Calculated properties

polar orthorhombic (Pca21) Hf0.5Zr0.5O2 with Ta on 3.12% of the cation sites and N on 1.56% of the anion sites, stress-free, one quasi-random Zr16Hf15TaO63N cell, single domain, axis 1 the long one and 3 along the polarization as counted from fluorite; hybrid DFT (HSE06) (remark: not checked against measurements); piezoelectric strain constant d33 -1.5 pm/V; piezoelectric strain constant d31 -4.6 pm/V; piezoelectric strain constant d32 -2.0 pm/V; piezoelectric strain constant d15 -4.1 pm/V; piezoelectric strain constant d24 6.6 pm/V; substrate-clamped piezoelectric response d33,f along c -3.28 pm/V
amorphous indium gallium zinc oxide with an atomic ratio of In:Ga:Zn = 2:1:1, O atom (bonded to 3 In and 1 Zn; 3.30 Å from the defect) at an O vacancy (charge +2; the missing O was bonded to 1 In, 1 Ga and 2 Zn; nearest metals Zn at 1.9 Å, Ga at 2.0 Å, In at 2.0 Å, Zn at 2.7 Å and Zn at 3.7 Å); DFT (r2SCAN) (remark: not checked against measurements; a learned potential made the glass; includes a lasting rearrangement of the glass; without the cell's charged background, about 0.2 eV higher per unit of positive charge; with the core hole its sign may differ); O 1s binding energy shift in the initial-state approximation, relative to the O mean in the pristine film 0.45 eV; initial-state oxygen 1s core-electron binding energy minus that of the same atom without the defect 0.18 eV